Simulation summary

ordered MnS0.25Te0.75 (R3m, No. 160)
functional: PET-OMat-S (machine-learned potential)
remark: not the ground state
elastic stiffness c44: 7.83 GPa
isotropic Poisson ratio (VRH): 0.347
polycrystalline P-wave velocity: 3.018 km s⁻¹
transverse sound velocity vt of the polycrystalline aggregate: 1.459 km s⁻¹
Debye characteristic temperature from elastic data: 158.4 K

ZnBe4Se5 (R3m, No. 160)
functional: PET-OMat-S (machine-learned potential)
elastic stiffness c44: 39.62 GPa
isotropic Poisson ratio (VRH): 0.229
polycrystalline P-wave velocity: 5.390 km s⁻¹
transverse sound velocity vt of the polycrystalline aggregate: 3.196 km s⁻¹
Debye characteristic temperature from elastic data: 397.9 K

KGaSiS4 (I-4)
functional: MACE-MPA-0 (machine-learned potential)
elastic stiffness c44: 13.77 GPa
isotropic Poisson ratio (VRH): 0.254
polycrystalline P-wave velocity: 4.287 km s⁻¹
transverse sound velocity vt of the polycrystalline aggregate: 2.460 km s⁻¹
Debye characteristic temperature from elastic data: 275.9 K

Mg2TeF2 (I4/mmm, No. 139)
functional: PET-MAD-S 1.6 (machine-learned potential)
elastic stiffness c44: 10.30 GPa
isotropic Poisson ratio (VRH): 0.312
polycrystalline P-wave velocity: 4.791 km s⁻¹
transverse sound velocity vt of the polycrystalline aggregate: 2.503 km s⁻¹
Debye characteristic temperature from elastic data: 334.3 K

LaGa3Al4 (P4/mmm)
functional: PET-OMat-S (machine-learned potential)
elastic stiffness c44: 37.02 GPa
isotropic Poisson ratio (VRH): 0.337
polycrystalline P-wave velocity: 4.650 km s⁻¹
transverse sound velocity vt of the polycrystalline aggregate: 2.304 km s⁻¹
Debye characteristic temperature from elastic data: 282.3 K

Sc2LaNO2 (P-3m1, No. 164)
functional: MACE-MPA-0 (machine-learned potential)
elastic stiffness c44: 99.53 GPa
isotropic Poisson ratio (VRH): 0.245
polycrystalline P-wave velocity: 7.285 km s⁻¹
transverse sound velocity vt of the polycrystalline aggregate: 4.232 km s⁻¹
Debye characteristic temperature from elastic data: 592.8 K

ilmenite-type MgGeO3 (R-3, No. 148)
functional: DFT-r2SCAN
elastic stiffness c44: 94.59 GPa
highest Γ-point phonon frequency of the simulation cell: 713.4 cm^-1
isotropic Poisson ratio (VRH): 0.258
polycrystalline P-wave velocity: 8.250 km s⁻¹
transverse sound velocity vt of the polycrystalline aggregate: 4.712 km s⁻¹
Debye characteristic temperature from elastic data: 731.2 K
measured: longitudinal speed of sound = 7.97 km/s (ilmenite structure, polycrystal), transverse speed of sound = 4.21 km/s (ilmenite structure, polycrystal)

AlGaIn4As6 (P3m1, No. 156)
functional: PET-OMAD-S+D3(BJ) (machine-learned potential)
elastic stiffness c44: 23.13 GPa
isotropic Poisson ratio (VRH): 0.311
empirical-model Hv: 4.101 GPa
polycrystalline P-wave velocity: 4.269 km s⁻¹
transverse sound velocity vt of the polycrystalline aggregate: 2.235 km s⁻¹
Debye characteristic temperature from elastic data: 252.6 K

In6PSb5 (P3m1)
functional: PET-MAD-S 1.6 (machine-learned potential)
elastic stiffness c44: 16.42 GPa
isotropic Poisson ratio (VRH): 0.304
empirical-model Hv: 3.109 GPa
polycrystalline P-wave velocity: 3.639 km s⁻¹
transverse sound velocity vt of the polycrystalline aggregate: 1.933 km s⁻¹
Debye characteristic temperature from elastic data: 199.8 K

Pt3Ru5 (P-6m2, No. 187)
functional: PET-OMAD-S (machine-learned potential)
elastic stiffness c44: 45.21 GPa
isotropic Poisson ratio (VRH): 0.358
polycrystalline P-wave velocity: 5.107 km s⁻¹
transverse sound velocity vt of the polycrystalline aggregate: 2.404 km s⁻¹
Debye characteristic temperature from elastic data: 334.6 K

AgGeP2 (I-42d, No. 122)
functional: MACE-MPA-0 (machine-learned potential)
elastic stiffness c44: 27.59 GPa
isotropic Poisson ratio (VRH): 0.351
polycrystalline P-wave velocity: 4.298 km s⁻¹
transverse sound velocity vt of the polycrystalline aggregate: 2.062 km s⁻¹
Debye characteristic temperature from elastic data: 248.4 K

In5Ga2As3P4 (R3m)
functional: DFT-PBEsol
elastic stiffness c44: 28.93 GPa
isotropic Poisson ratio (VRH): 0.284
empirical-model Hv: 4.898 GPa
polycrystalline P-wave velocity: 4.623 km s⁻¹
transverse sound velocity vt of the polycrystalline aggregate: 2.538 km s⁻¹
Debye characteristic temperature from elastic data: 288.0 K

NbCoO3 (R-3, No. 148)
functional: DFT-PBEsol
remark: not the ground state
elastic stiffness c44: 42.10 GPa
largest single-site spin moment (m_max): 1.945 μ_B
isotropic Poisson ratio (VRH): 0.448
polycrystalline P-wave velocity: 5.511 km s⁻¹
transverse sound velocity vt of the polycrystalline aggregate: 1.695 km s⁻¹
Debye characteristic temperature from elastic data: 261.9 K

LuYPAsO8 (I-4m2, No. 119)
functional: PET-OMAD-S (machine-learned potential)
elastic stiffness c44: 54.92 GPa
isotropic Poisson ratio (VRH): 0.308
polycrystalline P-wave velocity: 6.161 km s⁻¹
transverse sound velocity vt of the polycrystalline aggregate: 3.248 km s⁻¹
Debye characteristic temperature from elastic data: 467.6 K

Ag2MgBa (R-3m, No. 166)
functional: PET-OMat-S (machine-learned potential)
elastic stiffness c44: 11.35 GPa
isotropic Poisson ratio (VRH): 0.312
polycrystalline P-wave velocity: 3.106 km s⁻¹
transverse sound velocity vt of the polycrystalline aggregate: 1.622 km s⁻¹
Debye characteristic temperature from elastic data: 175.8 K

ordered SrAgP0.5As0.5 (P-6m2, No. 187)
functional: PET-OMat-S (machine-learned potential)
elastic stiffness c44: 26.91 GPa
isotropic Poisson ratio (VRH): 0.248
polycrystalline P-wave velocity: 4.137 km s⁻¹
transverse sound velocity vt of the polycrystalline aggregate: 2.394 km s⁻¹
Debye characteristic temperature from elastic data: 271.8 K

Al6CoSr (P4/mmm, No. 123)
functional: PET-OMat-S (machine-learned potential)
elastic stiffness c44: 50.52 GPa
isotropic Poisson ratio (VRH): 0.226
polycrystalline P-wave velocity: 6.162 km s⁻¹
transverse sound velocity vt of the polycrystalline aggregate: 3.667 km s⁻¹
Debye characteristic temperature from elastic data: 451.6 K

Y3HfCu2 (P4/mmm)
functional: PET-OMat-S (machine-learned potential)
elastic stiffness c44: 41.70 GPa
isotropic Poisson ratio (VRH): 0.287
polycrystalline P-wave velocity: 3.997 km s⁻¹
transverse sound velocity vt of the polycrystalline aggregate: 2.183 km s⁻¹
Debye characteristic temperature from elastic data: 255.9 K

GaZnZr2 (P4/mmm, No. 123)
functional: MACE-MPA-0 (machine-learned potential)
elastic stiffness c44: 70.55 GPa
isotropic Poisson ratio (VRH): 0.312
polycrystalline P-wave velocity: 4.794 km s⁻¹
transverse sound velocity vt of the polycrystalline aggregate: 2.505 km s⁻¹
Debye characteristic temperature from elastic data: 314.0 K

Al2GaAuCa (I4mm, No. 107)
functional: PET-OMat-S (machine-learned potential)
elastic stiffness c44: 42.06 GPa
isotropic Poisson ratio (VRH): 0.286
polycrystalline P-wave velocity: 4.516 km s⁻¹
transverse sound velocity vt of the polycrystalline aggregate: 2.472 km s⁻¹
Debye characteristic temperature from elastic data: 301.7 K

Al2GaIn3P6 (P-4m2, No. 115)
functional: PET-OMAD-S+D3(BJ) (machine-learned potential)
elastic stiffness c44: 44.21 GPa
isotropic Poisson ratio (VRH): 0.311
empirical-model Hv: 5.071 GPa
polycrystalline P-wave velocity: 5.476 km s⁻¹
transverse sound velocity vt of the polycrystalline aggregate: 2.865 km s⁻¹
Debye characteristic temperature from elastic data: 339.9 K

ordered Rb1.5K0.5S (P-4m2, No. 115)
functional: SevenNet-l3i5+D3(BJ) (machine-learned potential)
elastic stiffness c44: 4.86 GPa
isotropic Poisson ratio (VRH): 0.334
polycrystalline P-wave velocity: 3.119 km s⁻¹
transverse sound velocity vt of the polycrystalline aggregate: 1.558 km s⁻¹
Debye characteristic temperature from elastic data: 156.0 K

TiAuZn2 (P4/mmm)
functional: SevenNet-0 (machine-learned potential)
elastic stiffness c44: 31.22 GPa
isotropic Poisson ratio (VRH): 0.374

LaPdSi (P-6m2)
functional: PET-MAD-S 1.6 (machine-learned potential)
elastic stiffness c44: 30.99 GPa
isotropic Poisson ratio (VRH): 0.353
polycrystalline P-wave velocity: 4.164 km s⁻¹
transverse sound velocity vt of the polycrystalline aggregate: 1.985 km s⁻¹
Debye characteristic temperature from elastic data: 236.2 K

V2TiSi2 (P4/mbm, No. 127)
functional: PET-MAD-S 1.6 (machine-learned potential)
elastic stiffness c44: 124.3 GPa
isotropic Poisson ratio (VRH): 0.203
polycrystalline P-wave velocity: 7.962 km s⁻¹
transverse sound velocity vt of the polycrystalline aggregate: 4.860 km s⁻¹
Debye characteristic temperature from elastic data: 668.5 K

SrCsAs (P4/nmm, No. 129)
functional: PET-OMAD-S (machine-learned potential)
elastic stiffness c44: 4.00 GPa
isotropic Poisson ratio (VRH): 0.311
polycrystalline P-wave velocity: 2.685 km s⁻¹
transverse sound velocity vt of the polycrystalline aggregate: 1.406 km s⁻¹
Debye characteristic temperature from elastic data: 137.1 K

V4SiC2P (P-6m2, No. 187)
functional: PET-OMAD-S (machine-learned potential)
elastic stiffness c44: 201.6 GPa
isotropic Poisson ratio (VRH): 0.246
polycrystalline P-wave velocity: 8.396 km s⁻¹
transverse sound velocity vt of the polycrystalline aggregate: 4.875 km s⁻¹
Debye characteristic temperature from elastic data: 725.9 K

W4V5 (P-3m1, No. 164)
functional: PET-MAD-S 1.6 (machine-learned potential)
elastic stiffness c44: 72.68 GPa
isotropic Poisson ratio (VRH): 0.350
polycrystalline P-wave velocity: 4.774 km s⁻¹
transverse sound velocity vt of the polycrystalline aggregate: 2.291 km s⁻¹
Debye characteristic temperature from elastic data: 314.1 K

ZnCd3At8 (P-3m1)
functional: PET-MAD-S 1.6+D3(BJ) (machine-learned potential)
elastic stiffness c44: 7.07 GPa
highest Γ-point phonon frequency of the simulation cell: 134.3 cm^-1
ΔH_mix relative to CdAt2 (P-3m1) and ZnAt2 (P-3m1): 3.224 meV atom⁻¹
isotropic Poisson ratio (VRH): 0.298

CaLiAs (P-6m2, No. 187)
functional: PET-MAD-S 1.6 (machine-learned potential)
elastic stiffness c44: 18.41 GPa
isotropic Poisson ratio (VRH): 0.230
polycrystalline P-wave velocity: 5.157 km s⁻¹
transverse sound velocity vt of the polycrystalline aggregate: 3.056 km s⁻¹
Debye characteristic temperature from elastic data: 363.1 K

CdSb2 (I4_122, No. 98)
functional: MACE-MPA-0 (machine-learned potential)
elastic stiffness c44: 15.48 GPa
isotropic Poisson ratio (VRH): 0.328

ZrTiPd (P4/nmm)
functional: MACE-MPA-0 (machine-learned potential)
elastic stiffness c44: 47.75 GPa
isotropic Poisson ratio (VRH): 0.369
polycrystalline P-wave velocity: 4.766 km s⁻¹
transverse sound velocity vt of the polycrystalline aggregate: 2.170 km s⁻¹
Debye characteristic temperature from elastic data: 277.0 K